We ran PBEsol on the band of the Si-O stretch of O bonded to Si and Y (the higher in wavenumber of 2 such; one mode per cell) at the reacting site before the step Y-O-H* + HfCl4 → Y-O-HfCl3* + HCl (earlier: YCp3 binds at O-H and loses Cp as CpH, then H2O replaces the grafted group's Cp with OH, releasing CpH (twice)) on α-cristobalite SiO2(101) with 4.9 single silanols per nm² (1.6 nm² cell) (remark: such values missed their lab check in r2SCAN+rVV10; one OH had gained or lost an atom beforehand, which the equation doesn't show) and found that its harmonic frequency is 1060 cm-1.